Computed values

At the r2SCAN level, In3AlP4 (I-42m) (-1.6% biaxial strain in the (100) plane) shows a volume of 23.9 Å³ per atom.

At the PBEsol level, Pd2RaBaO6 (#156) shows a formation energy of -1.53 eV per atom.